First-principles data

According to DFT (r2SCAN), tetragonal PdHo2BaO5 [No. 127] has an average Bader volume of Ba of 21.8 Å³, an average Bader volume of Ho of 12.4 Å³, an average Bader volume of Pd of 15.7 Å³ and an average Bader volume of O of 12.1 Å³.

According to DFT (r2SCAN), rhombohedral Au2PtNi [No. 160] has an average Bader volume of Ni of 10.9 Å³, an average Bader volume of Pt of 16.8 Å³ and an average Bader volume of Au of 17.2 Å³.